According to ωB97M-V with measured sublimation enthalpies, the reaction Pt(CH3)2(CO)2(g) → Pt(s) + 1/3 C2H2(g) + 2 CO(g) + 4/3 CH4(g) (remark: this method missed its lab check) has a reaction enthalpy at 298 K of -0.46 eV.

At the r2SCAN+rVV10 level, the band of the wag of SiH2 bonded to Cl and Ge (one mode per cell) at the reacting site after the step SiH3Cl(g) → SiH2Cl* + H* (at neighbouring atoms of two dimers in one row (bare Si and bare Ge)) on (2×1) reconstruction of clean Si(001) (2.4 nm² surface cell) (remark: not checked against measurements; the product may have lower forms) shows an infrared intensity (per cell, field normal to the surface) of 110 km/mol.

According to r2SCAN+rVV10, the band of the bend of OH bonded to Ga and In (the lower in wavenumber of 2 such; one mode per cell) at the reacting site after the step O-H* + SiH3(NiPr2) → O-SiH3* + HNiPr2 on OH-terminated amorphous InGaZnO4 (6.9 OH nm⁻²) (1.2 nm² surface cell) (remark: not checked against measurements; one small patch, and a learned potential made the glass; the product may have lower forms; less sure, as it couples to atoms that were held) has an infrared intensity (per cell, field normal to the surface) of 9.5 km/mol.

At the r2SCAN molecular dynamics level, one impact of a neutral 25 eV Ar atom on fluorinated (-111) surface of monoclinic HfO2 with 18.3 fluorine atoms per square nanometer (incident at 30° from the normal, on a line that passes 1.02 Å from F 1.2 Å above the top and 1.97 Å from F 1.0 Å above the top, slab at 0 K) (remark: not checked against measurements; one trajectory, not a mean) shows a number of the slab's bonds left broken of 0.00.

At the r2SCAN+rVV10 level, the etch step (*O)3Si(CH3) + HF(g) + H2O(g) → (*O)3SiF + CH4(g) + H2O(g) (HF replacing CH3, with H2O as the proton's relay) on (101) face of α-cristobalite SiO2 carrying 4.9 Si-CH3 per nm² (cell area 1.63 nm²) shows a lower bound on the transition state's imaginary frequency of 794 cm-1.

At the RPBE//rev-vdW-DF2 level, IrO(EtCp) adsorbed on Ir(100) (remark: the same calculation in rev-vdW-DF2 missed its lab check; an adsorbate's ring lies on the surface, and has nearly left its metal) shows a formation energy (against Ir(s), CH4(g), H2O(g) and H2(g)) of 8.20 eV.

At the DFT (r2SCAN) level, a Zn atom (bonded to 5 O; 3.36 Å from the defect) at an O vacancy holding two H (charge 0; as two H on metals; the missing O was bonded to 3 In and 1 Zn; nearest metals In at 1.7 Å, Zn at 2.3 Å, In at 2.4 Å, In at 2.7 Å and In at 3.6 Å) in In-Zn-O in the amorphous phase (In:Zn at. ratio 1:3) (remark: not checked against measurements; a learned potential made the glass; with the core hole its sign may differ) shows an initial-state Zn 1s binding-energy shift (relative to its element's mean in the defect-free film) of -0.07 eV and an initial-state Zn 1s binding-energy shift (relative to the same atom without the defect) of 0.12 eV.

At the RPBE at r2SCAN's lattice level, the N_{O}-W_{Hf} complex in HfZrO4 [Pc] (polar orthorhombic phase, Hf and Zr in alternate (001) planes, charge +3, at a 3-fold site of O, C1 symmetry, local vibrational mode: the 2nd highest of 2) (remark: its lab check passed, but had no case like this; the structure may be metastable in r2SCAN; may lie within the host's longitudinal optical band) shows a harmonic wavenumber of 809 cm-1.

According to DFT (r2SCAN), Re_{Zn} in MgZnO2 [Pmc2_1] (atomically ordered alloy) (remark: the spin is unsure) has a local moment on the Re atom (charge +2, in its PAW sphere) of 0.85 μB and a local moment on the Re atom (charge 0, in its PAW sphere) of 2.41 μB.

According to DFT (r2SCAN), a Zn atom (bonded to 4 O; 2.45 Å from the defect) at interstitial H (charge +1; as a hydroxyl; nearest metals In at 2.4 Å, Zn at 2.4 Å, Zn at 2.5 Å, Zn at 2.6 Å and Zn at 2.7 Å) in In-Ga-Zn oxide (amorphous, 2:1:3 metal atomic ratio) (remark: such values missed their lab check; a learned potential made the glass; the sign means little, as η is near 1) has a quadrupole coupling C_Q of ⁶⁷Zn of 14.8 MHz and a field-gradient asymmetry η of 0.91.

According to HISS, Al_{C} in 4H-SiC (C_k site, net magnetic moment 0 μB when the charge is +5 and 1 μB when it is +4) (remark: it has rearranged away from the named sites; an unsure charge correction; such barriers missed their lab check, and real ones can be far lower) has a classical capture barrier from the configuration-coordinate curves (hole capture at charge +4) of 0.03 eV and a Marcus capture barrier (hole capture at charge +4) of 0.03 eV.

At the transition-state theory with Eckart tunneling on PW6B95-D3(BJ)//ωB97X-D3(BJ) level, the gas-phase protolysis Rh(Me-amd)(CO)2 + CH3SH → Rh(CH3S)(CO)2 + HMe-amd (HMe-amd: N,N'-dimethylacetamidine, Me-amd: N,N'-dimethylacetamidinate) (remark: the same calculation in ωB97M-V missed its lab check on rates) shows a log10 of the rate constant in cm³ molecule⁻¹ s⁻¹ (100 °C, high-pressure limit) of -18.1, a log10 of the rate constant in cm³ molecule⁻¹ s⁻¹ (200 °C, high-pressure limit) of -17.4, a log10 of the rate constant in cm³ molecule⁻¹ s⁻¹ (300 °C, high-pressure limit) of -16.9 and a log10 of the rate constant in cm³ molecule⁻¹ s⁻¹ (400 °C, high-pressure limit) of -16.6.

According to PBEsol on HSE06 geometries, the Ga_{Zr}-Sc_{Zr} complex in monoclinic ZrO2 [P2_1/c] (charge -1, spin 1/2, about C1 symmetry, nucleus: Sc with 7 O at 2.06 to 2.29 Å, part of the defect, 2.29 Å from the atom with the most spin) (remark: transition-metal guests' couplings missed their lab check; this charge is never the stable one) has an isotropic ⁴⁵Sc hyperfine coupling a of -8.54 MHz and an axial ⁴⁵Sc hyperfine coupling b (A∥ = a + 2b) of 0.31 MHz.

At the DFT (r2SCAN) level, diffusion of the pair of substitutional P and a vacancy on Si sites along the (114)[1-10] symmetric tilt grain boundary in C11b MoSi2 (remark: not checked against measurements) shows a migration barrier (along [1-10]) of 1.66 eV, a migration barrier (along [22-1]) of 2.80 eV, a migration barrier in the easiest direction minus the bulk's of 0.80 eV and a migration barrier in the easiest direction minus the bulk's, plus the segregation energy of -1.19 eV.

According to r2SCAN+rVV10, a substrate-free film with 6 layers of cations cut parallel to (-201) from a theta-phase Al2O3 crystal (C2/m) (orientation referred to a 11.8 Å × 2.9 Å × 5.6 Å cell, 2×1 periodic cell, after adsorption of 4 H2O per 41 Å² on each face) (remark: not checked against measurements) has a spacing between cation layers 1 and 2 (counted from the surface, mean of both faces) of 1.748 Å, a spacing between cation layers 2 and 3 (counted from the surface, mean of both faces) of 2.790 Å and a spacing between cation layers 3 and 4 (counted from the surface, mean of both faces) of 1.750 Å.

At the DFT (r2SCAN) level, an In atom (neighbours O at 2.08, 2.12, 2.12, 2.23 and 2.31 Å; nearest metal Ga at 3.03 Å; 2.24 Å from the defect) at an O vacancy (charge +2; the missing O was bonded to 1 In, 1 Ga and 1 Zn; nearest metals In at 2.2 Å, Ga at 2.5 Å, Zn at 2.7 Å, Zn at 2.7 Å and In at 3.5 Å) in In-Ga-Zn oxide (amorphous, 3:2:1 metal atomic ratio) (remark: not checked against measurements; a learned potential made the glass; without the cell's charged background, about 0.2 eV higher per unit of positive charge; with the core hole its sign may differ) shows an initial-state In 1s binding-energy shift (relative to its element's mean in the defect-free film) of 0.83 eV and an initial-state In 1s binding-energy shift (relative to the same atom without the defect) of 0.58 eV.